Computed values

Crystal	Symmetry	Method	ΔEf [eV atom⁻¹]
TaMnPtRh	I-4m2	PBEsol	-0.5